Calculated properties

PET-OMat-S (machine-learned potential) predicts that CdPbTe2 [R-3m] (remark: without LO-TO splitting) has a highest zone-center phonon of 107 cm-1.
GGA-PBEsol predicts that Hg2SSe [P3m1] (remark: without LO-TO splitting) has a highest zone-center phonon of 244 cm-1.
MACE-MPA-0 (machine-learned potential) predicts that Ni2Pd [P-3m1] (remark: without LO-TO splitting) has a highest zone-center phonon of 257 cm-1.
PET-OMat-S (machine-learned potential) gives MnCdTe2 [P-3m1] (remark: without LO-TO splitting) a highest zone-center phonon of 143 cm-1.
MACE-MPA-0+D3(BJ) (machine-learned potential) gives GaIn3Se4 [Pm] (remark: without LO-TO splitting) a highest zone-center phonon of 252 cm-1.
PET-OMat-S (machine-learned potential) predicts that In5As2Sb3 [R3m] (remark: without LO-TO splitting) has a highest zone-center phonon of 198 cm-1.
GGA-PBE gives ScCuP2 [P4/nmm] (remark: without LO-TO splitting) a highest zone-center phonon of 317 cm-1.
SevenNet-0 (machine-learned potential) predicts that CrTi3N4 [C2/m] (remark: without LO-TO splitting) has a highest zone-center phonon of 545 cm-1.